First-principles data

At the r2SCAN level, rhenium at the vanadium position in V2AlC (P63/mmc) (remark: not checked against measurements) shows a defect formation energy of dissolved Re, chemical potentials fixed by bulk Re and bulk V of 1.02 eV.

According to RPBE on r²SCAN geometries, silicon at the tantalum position in TiTaN2 (I41/amd) (ordered alloy) (remark: not checked against measurements) has a defect formation energy of dissolved Si, chemical potentials fixed by bulk Si and bulk Ta of 2.04 eV.

At the r2SCAN level, an added cobalt atom in amorphous SiO2 with OH/Si = 1/6 (charge state q = +2, electron chemical potential at midgap, average over the cells' most stable sites) (remark: not checked against measurements; the glass is a bond-switching model) shows a solution energy referenced to bulk Co of 3.03 eV and a solution energy referenced to the isolated Co atom of -1.59 eV.

At the optB86b-vdW on r²SCAN geometries level, indium at the tantalum position in Ta2N (P-31m) (chemical potentials bounded by the elemental phases or spontaneous vacancy formation, competing compounds not considered) (remark: not checked against measurements) shows an In impurity formation energy in the Ta-rich limit, referenced to bulk In of 3.31 eV and an In impurity formation energy in the N-rich limit, referenced to bulk In of 1.77 eV.

At the RPBE on r²SCAN geometries level, zinc at the niobium position in Nb4N3 (I4/mmm) (most stable of the symmetry-inequivalent sites, chemical-potential limits from the pure elements or the onset of spontaneous vacancies, other compounds neglected) (remark: not checked against measurements) shows a Zn impurity formation energy in the Nb-rich limit, referenced to bulk Zn of 2.04 eV and a Zn impurity formation energy in the N-rich limit, referenced to bulk Zn of 0.67 eV.

According to RPBE on r²SCAN geometries, calcium at the aluminum position in RuAl (Pm-3m) (remark: not checked against measurements) has a defect formation energy of dissolved Ca, chemical potentials fixed by bulk Ca and bulk Al of 3.60 eV.

According to r²SCAN+rVV10 on rescaled r²SCAN geometries, N trapped at a vacancy of Al in Ni3Al (Pm-3m) (N next to 5 Ni, one Ni atom moved from its own site to a site of Al, including the vacancy's formation, N taken from N2 gas, removed Al referred to the pure element) (remark: not checked against measurements; run without spin, though r2SCAN would give the crystal moments) has a solution energy E_sol excluding zero-point energy of 3.15 eV and an energy of solution corrected for zero-point vibrations using r2SCAN frequencies of 3.18 eV.

At the r2SCAN level, scandium at the titanium position in Ti2AlN (P63/mmc) (remark: not checked against measurements) shows a defect formation energy of dissolved Sc, chemical potentials fixed by bulk Sc and bulk Ti of 0.30 eV.